Simulation summary

cubic Al (aluminium) in Fm-3m, randomly placed In atoms on Al sites, mean over directions with stationary atoms, 25.0 defects for every 100 sites of the host lattice; LDA + Kubo-Greenwood on PBEsol geometries (remark: a cell changed shape, which a film might not allow); residual resistivity 5.4 μΩ cm; residual resistivity per defect concentration 0.22 μΩ cm per % of sites
atomic S on the Si-terminated MnP-type RhSi(011) surface, b<a<c axes, S at 1.3 atoms per nm², energetically preferred site; BEEF-vdW on rescaled rev-vdW-DF2 geometries (remark: the same calculation in rev-vdW-DF2 missed its lab check on pure metals); adsorption energy (S taken from gaseous H2S minus H2, negative if exothermic) -0.84 eV
beta-Ga2O3 in C2/m, Ti on Ga's site next to interstitial O, charge 0, spin 1/2, on the Ga site with 6 O at a mean 2.00 Å, about C1 symmetry, nucleus: Ga with 4 O at 1.83 to 1.90 Å, 2.38 Å from the atom with the most spin; HSE (remark: this charge is never the stable one; the isotropic part lacks core polarization); isotropic ⁶⁹Ga hyperfine coupling a -35.2 MHz; axial ⁶⁹Ga hyperfine coupling b (A∥ = a + 2b) -0.87 MHz
B-diniobium pentoxide in C2/c, point defect Fe_i; r²SCAN (remark: this charge state isn't settled); distance from the Fe atom to its nearest neighbour, O (charge +4) 1.82 Å